First-principles data

compound; symmetry; theory; remark; intrinsic electrical conductivity divided by the relaxation time at room temperature [×10¹⁸ per Ω m s]; intrinsic electrical conductivity divided by the relaxation time at 600 K [×10¹⁸ per Ω m s]; intrinsic electrical conductivity divided by the relaxation time at 900 K [×10¹⁸ per Ω m s]
Zn2CaSb2; P-3m1; r²SCAN + spin-orbit coupling; The undoped crystal's own electrons and holes change the coefficient by 10 μV/K or more up to 10¹⁹ per cm³ at 300 K, up to 10¹⁹ at 600 K and up to 10²⁰ at 900 K, and the second set's often at heavier doping and lower temperature too. Those values, of which some even have their sign reversed, hang on the overlap, and on giving electrons and holes the same relaxation time. r2SCAN can close a real gap. HSE06 gives these bands a gap of 0.27 eV; 1.4; 3.9; 7.6